With DFT-r2SCAN, we obtain for Ca<sub>2</sub>Na<sub>2</sub>O<sub>10</sub>Ta<sub>3</sub> (I4/mmm) a shear modulus μ of 58 GPa and an elastic modulus (E) of 153 GPa.
With DFT-r2SCAN, we obtain for BeMgSe<sub>2</sub> (Pna2<sub>1</sub>) a V/N of 21.4 Å³/atom.
With DFT-r2SCAN, we obtain for ordered Mg<sub>0.5</sub>Hg<sub>0.25</sub>Zn<sub>0.25</sub>Se(102) surface (I-42m) an IP of 6.15 eV.
Calculations on chalcopyrite ZnGeAs2 (I-42d) (temperature: 600, bands: hse06, carriers: electrons, doping: 19) with strained cells' stresses (r2SCAN) yield an input longitudinal modulus for the AMSET calculation of 128 GPa.
Calculations on ordered In<sub>0.25</sub>Al<sub>0.75</sub>P (P-43m) with a calculation of effective masses (r2SCAN on HSE06's structure, without spin-orbit coupling) yield an electron effective mass for density of states calculations of 1.16 m_0, a m*<sub>DOS</sub>,h of 2.80 m_0, an avg. m<sub>h</sub>* of 0.64 m_0, a closest approach in energy of the next band to the lowest conduction band in the vicinity of the CBM of 0.00 eV, an electron effective mass in the lightest direction of 0.46 m_0 and a heaviest principal electron mass of 0.46 m_0.
With DFT-r2SCAN, we obtain for BeCoNi<sub>4</sub>(101) surface (P4/mmm) a specific surface energy of 2.57 J/m2.
With DFT-r2SCAN, we obtain for CsCl-type AlDy a mass density of 6.84 g/cm³, an E<sub>hull</sub> (compound itself excluded from the hull) of 39 meV/atom and a N(E<sub>F</sub>) of 0.31 per eV per atom. Experimentally, AlDy (cubic) has a density of 6.298 g/cm³ (X-ray density).
Calculations on CaNi4O8 (R-3m) with DFT-r2SCAN yield a ΔE<sub>f</sub> of -1.39 eV atom⁻¹.
With DFT-r2SCAN, we obtain for AlCoZr<sub>4</sub> (P4/mcc) (spin-paired calculation) a V/N of 19.8 Å³/atom.
Calculations on AlTe(11-20) surface (R3m) with r2SCAN+D4 yield a specific surface energy of 0.66 J/m2.
Calculations on chalcopyrite CuGaTe<sub>2</sub> with r2SCAN+rVV10 yield a lattice thermal conductivity along the most conductive direction at 300 K (BTE, r2SCAN) of 13.14 W m-1 K-1.
With r2SCANh, we obtain for rhombohedral Al<sub>3</sub>B<sub>4</sub>NdO<sub>12</sub> a static ε<sub>r</sub> of 11.8.
Calculations on ClCs<sub>3</sub>S (Pnma) with DFT-r2SCAN yield a V/N of 42.7 Å³/atom.
Calculations on ψ-Au<sub>3</sub>In<sub>2</sub> with DFT-r2SCAN yield a ΔE<sub>f</sub> of -0.22 eV atom⁻¹.
Calculations on C<sub>4</sub>Ta<sub>2</sub>Ti<sub>3</sub> (C2/m) with the Boltzmann equation for a metal (r2SCAN, scaled by Ziman's formula, with PBEsol's spin-orbit correction) yield a phonon-limited resistivity at 77 K from the Ziman formula (r2SCAN, including any spin-orbit correction) of 3.23 μΩ-cm.
Calculations on Ruddlesden–Popper Sr3Ti2O7 (I4/mmm) with G0W0 from r2SCAN yield a G0W0 Fermi surface complexity factor for electrons of 3.3, a m<sub>e</sub>* (G0W0, lightest direction) of 0.45 m_0, an assured electron complexity factor (G0W0) of 3.3 and an assured electron density-of-states effective mass (G0W0) of 1.47 m_0.